Calculated properties

## Y2PF3 (Cmmm), neutral F vacancy (site 1 of 2), 24-atom cell, from the pure elements
DFT (r2SCAN) results
E_f: 6.27 eV

## MgNi4S8 (#166)
DFT-PBEsol results
remark: doubtful
density of states N(E) averaged over approximately EF ± 0.4 eV: 0.504 states/eV per atom

## silver metagermanate (Ag2GeO3) (#59), (100) slab, 9.1 Å thick film
DFT (r2SCAN) results
ionisation energy: 5.52 eV

## rock salt rubidium chloride (#225), (001) slab, 19.6 Å thick film
PBE0@PBE results
calculated band gap: 6.84 eV
lab value: bulk RbCl (rocksalt, Fm-3m): band gap 8.2 eV (80 K, direct, Γ15(3/2)-Γ1 interband threshold, optical absorption)

## PbCdSSe (#160), (11-20) slab, 8.3 Å thick film
DFT-PBE results
electron affinity: 3.58 eV

## AgInCl4 (#12)
PBE+D3(BJ) results
volume per atom: 25.1 Å³/atom

## VMnP (P4/nmm)
DFT-PBEsol results
density of states N(E) averaged over approximately EF ± 0.2 eV: 0.792 states/eV per atom
spin polarisation of the electronic states near the Fermi level: -27.35 %
largest local magnetic moment (spin contribution): 1.412 Bohr magnetons

## NbV3O10 (#6)
DFT (r2SCAN) results
average distance from V to its 5 nearest neighbors: 1.822 Å

## Ga3AlAs4 (#8), (010) slab, 10.2 Å thick film
PW91 results
ionisation energy: 5.08 eV

## pyrite iridium disulphide
DFT-PBEsol results
a-axis length: 5.679 Å

## 3C-SiC (F-43m), As substituting for C, 1 in 27
DFT (LDA) results
remark: doubtful
net magnetic moment of the simulation cell (spin only): 0.002 Bohr magnetons
largest local magnetic moment (spin contribution): 0.000 Bohr magnetons

## L12 AgPt3 (#221), (111) slab, 6.8 Å thick film
EAM (force field) results
γ_surf: 1.89 J/m^2

## RhIr3O8 (#65)
DFT-PBE results
density of states N(E) averaged over approximately EF ± 0.4 eV: 0.477 states/eV per atom

## Sb4Se3SI4 (#6)
DFT (LDA) results
calculated band gap: 1.18 eV

## Ga3AlP4 (#38)
DFT-PBEsol results
remark: doubtful
electron effective mass: 0.41 m_e

## rutile vanadium(IV) oxide, neutral O-site vacancy, periodic cell with 24 atoms
DFT-PBEsol results
mean outward displacement of first-shell atoms from the defect site: 0.324 Å
maximum host-atom displacement: 0.384 Å

## Mn2CoAu (#123)
DFT-PBEsol results
remark: not the ground state
K0: 165 GPa

## Ca2TiSnO6 (#146)
DFT-PBEsol results
εs: 15.2

## trigonal BaSi2 (P-3m1), (11-20) surface, 6.1 Å film
DFT-PBEsol results
γ_surf: 0.72 J/m^2

## NiRu (#123), (101) slab, 12.7 Å thick film
AM05 results
density of states N(E) averaged over approximately EF ± 0.2 eV: 1.572 states/eV per atom

## Sn3Te2 (P21/m), (010) surface, 4.0 Å film
DFT-PBEsol results
remark: doubtful: it includes the strain energy of another functional's geometry
γ_surf: 0.26 J/m^2

## TiPtSe2Te2 (#6), P on the Se site (next to 1 Pt and 2 Ti), sublattice concentration 1/8
rev-vdW-DF2 results
substitution energy E_sub: 0.87 eV

## PtSSe (#11), two-dimensional crystal, 2 layers thick
vdW-DF-cx results
calculated band gap: 0.45 eV

## BiSbP2O8 (#6)
r2SCAN+D4 results
enthalpy of formation: -2.09 eV/atom